Simulation summary

Crystal	Space group	System	Method	D(E) averaged from about 0.2 eV below to about 0.2 eV above E_F [states/eV per atom]
full-Heusler HfNi2Sn	Fm-3m	(110) surface, 6.6 Å film	r²SCAN+rVV10	0.722